Computed values

Compound & Case & Theory & Remark & Result \\
\hline
TiN(111) with θ(O) = 1 at the next N sites and θ(H) = 1/3 on top of the O & reaction O-H* + Ru(PhEt)(Et-chd) → O-Ru(PhEt)(Et-chd·H)* (Ru(PhEt)(Et-chd) = (1-ethyl-1,4-cyclohexadiene)(ethylbenzene)ruthenium), lateral cell area 0.93 nm², under 10 Pa of gas & transition-state theory on optB88-vdW//r2SCAN+rVV10 & r2SCAN+rVV10 missed its lab check on sticking probabilities; a higher saddle may lie on the way; crowded by its periodic images; with estimated vibrations & log10 of the forward rate constant from the adsorbed state (s⁻¹) at 250 °C -4.8 \\
clean W(110) surface & dicarbonyl(methylcyclopentadienyl)(nitrosyl)molybdenum adsorbed on a full inhibitor layer of butanethiol (bound by BuSH → C4H9S* + ½ H2; 6.1 per nm²), less one molecule per cell,, 1.48 nm² periodic slab model & transition-state theory on r2SCAN+rVV10 & not checked against measurements; it binds more strongly between the inhibitors; the reference layer relaxed to a lower form; with estimated vibrations & k$_B$ T² d ln k$_{des}$/dT for molecular desorption at 250 °C 0.54 eV; log10 of the pre-exponential for desorption of the adsorbed molecule without reaction, in s⁻¹, at 250 °C 17.9; log10(k$_{des}$/s⁻¹) for molecular desorption at 150 °C 11.5; log10(k$_{des}$/s⁻¹) for molecular desorption at 250 °C 12.7 \\
amorphous HfO2 with 6.7 OH per nm² & HfCl4 adsorbed on a full inhibitor layer of pivalic acid (bound by tBuCOOH + OH* → C5H9O2* + H2O; 3.3 per nm²), 1.19 nm² cell & r2SCAN+rVV10 & not checked against measurements; it binds more strongly between the inhibitors; one patch of a glass that a learned potential made & E$_{ads}$ of the molecule (negative = bound) -0.46 eV \\
non-crystalline Si$_3$N$_4$ with 4.3 surface NH$_2$ and 4.3 surface NH per square nanometer & reaction N-H* + Mn(iPr-amd)2 → N-Mn(iPr-amd)* + HiPr-amd (Mn(iPr-amd)2 = bis(N,N'-diisopropylacetamidinato)manganese), lateral cell area 2.33 nm², under 10 Pa of gas & transition-state theory on HSE06-D3(BJ)//r2SCAN+rVV10 & r2SCAN+rVV10 missed its lab check on sticking probabilities; a higher saddle may lie on the way; its edge-sharing tetrahedra may be unusually reactive; one patch of a glass that a learned potential made; the adsorbed molecule has a nearly broken bond; the slab has a lower form & Arrhenius parameter E$_a$ for the rate constant from the adsorbed state at 250 °C 0.11 eV; log10 of the forward rate constant from the adsorbed state (s⁻¹) at 250 °C 11.9 \\
clean Ru(0001) surface & reaction Hf(NMe2)4 → C8H23HfN4* + H* (by C-H scission; Hf(NMe2)4 = tetrakis(dimethylamido)hafnium) at a full inhibitor layer of p-toluidine (bound by toluidine → C7H8N* + ½ H2; 1.9 per nm²), less one molecule per cell,, lateral cell area 1.57 nm², under 10 Pa of gas & transition-state theory on optB88-vdW//r2SCAN+rVV10 & not checked against measurements; with estimated vibrations & Arrhenius parameter E$_a$ for the rate constant from the adsorbed state at 250 °C 0.33 eV; log10 of the forward rate constant from the adsorbed state (s⁻¹) at 250 °C 9.9; log10(k_−1/s⁻¹) for the reverse step at 250 °C 5.8; base-10 logarithm of the reactive sticking coefficient, 250 °C 0.0 \\
a-SiO$_2$ with an OH site density of 4.1 sites/nm² & tricarbonyl(trimethylenemethane)ruthenium adsorbed on a full inhibitor layer of phenol (bound by phenol + OH* → C6H5O* + H2O; 4.1 per nm²), less one molecule per cell,, lateral cell area 1.45 nm², under 10 Pa of gas & transition-state theory on rev-vdW-DF2//r2SCAN+rVV10 & not checked against measurements; one patch of a glass that a learned potential made; the slab has a lower form; with estimated vibrations & log10 of the equilibrium fractional coverage by the intact molecule at 250 °C, ignoring reactions -9.2 \\
clean Mo(110) surface & reaction [C4H9S]* + Si(NCO)4 → NCO* + [C4H9S]Si(NCO)3 at a full inhibitor layer of butanethiol (bound by BuSH → C4H9S* + ½ H2; 5.9 per nm²), less one molecule per cell,, lateral cell area 1.54 nm², under 10 Pa of gas & transition-state theory on r2SCAN+rVV10 & not checked against measurements; from a constrained structure, not a true saddle; the separated products may be too high; the top may be a constrained point on the way into the layer; with estimated vibrations & log10(r$_{net}$ / s⁻¹) per site at 150 °C, competing reactions neglected -14.4; log10(r$_{net}$ / s⁻¹) per site at 250 °C, competing reactions neglected -12.8; log10(r$_{net}$ / s⁻¹) per site at 350 °C, competing reactions neglected -11.7 \\
bare Cu(111) & dicobalt hexacarbonyl tert-butylacetylene adsorbed on a full inhibitor layer of aniline (bound by aniline → C6H6N* + ½ H2; 5.4 per nm²), less one molecule per cell,, 1.48 nm² cell & transition-state theory on r2SCAN+rVV10 & not checked against measurements; with estimated vibrations & k$_B$ T² d ln k$_{des}$/dT for molecular desorption at 250 °C 0.68 eV; log10 of the pre-exponential for desorption of the adsorbed molecule without reaction, in s⁻¹, at 250 °C 18.9; log10(k$_{des}$/s⁻¹) for molecular desorption at 150 °C 10.8; log10(k$_{des}$/s⁻¹) for molecular desorption at 250 °C 12.3 \\